Simulation summary

Q: What does HSE06 hybrid DFT give for a substitutional sodium impurity at the silicon site in beta-silicon nitride (remark: this charge state isn't settled)?
A: The dNN(Na–N) at q = +3 is 2.30 Å, the Na displacement from the ideal lattice site, charge state +3 is 2.57 Å, the dNN(Na–N) at q = 0 is 2.38 Å, the Na displacement from the ideal lattice site, charge state 0 is 2.26 Å, the dNN(Na–N) at q = -1 is 2.22 Å and the Na displacement from the ideal lattice site, charge state -1 is 2.14 Å.

Q: What does HSE06 hybrid DFT give for a substitutional sodium impurity at the aluminum site in w-aluminum nitride (remark: this charge state isn't settled)?
A: The dNN(Na–N) at q = +1 is 2.19 Å, the Na displacement from the ideal lattice site, charge state +1 is 0.11 Å, the dNN(Na–N) at q = -1 is 2.16 Å, the Na displacement from the ideal lattice site, charge state -1 is 0.04 Å, the dNN(Na–N) at q = -2 is 2.17 Å and the Na displacement from the ideal lattice site, charge state -2 is 0.01 Å.